Simulation summary

zinc germanium dinitride (11-20) surface [P3m1], 4.8 Å thick film | PBE | EA: 5.08 eV
InGaAlSb3 (100) surface [Imm2], 6.7 Å thick film | PBE (remark: doubtful) | work function: 4.64 eV
PbSi3C2Ge2 [Cmm2] | PBE | length of lattice vector a: 6.302 Å | b-axis lattice constant: 8.054 Å | length of lattice vector c: 5.472 Å | mass density: 5.510 g/cm^3 | mean nearest-neighbor separation: 2.118 Å | average bond length from Si to its 2 closest atoms: 1.902 Å
ordered Hf0.5Ti0.5O2 [I41/amd] | PBEsol | highest phonon frequency at q = 0 for the cell used in the calculation: 915.6 1/cm
Sr2ZrTiO6 [I4/m], N substituting for O (4-fold site), 8.33% N | PBEsol | length of lattice vector a: 5.643 Å | length of lattice vector c: 8.102 Å | mean distance between the dopant and its 2 nearest neighbours: 2.058 Å | per-atom volume change ΔV/V_0: 1.076 %
MgZn4SSe4 (11-20) surface [R3m], 4.0 Å thick film | HSE06 | EA: 3.00 eV
IrNiGaBi (010) surface [Pmn21], 10.5 Å thick film | r2SCAN | work function: 4.30 eV
WMoO4 [Cmmm], (010) surface, 14.0 Å film | PBE | surface energy γ: 1.20 J/m^2